1. CoC (cobalt monocarbide) in Fm-3m: MS-B86bl mean atomic volume 7.9 A^3/atom
2. Cu<sub>2</sub>BeGeSe<sub>3</sub>Te in Cm: DFT (r2SCAN) mean atomic volume 21.6 A^3/atom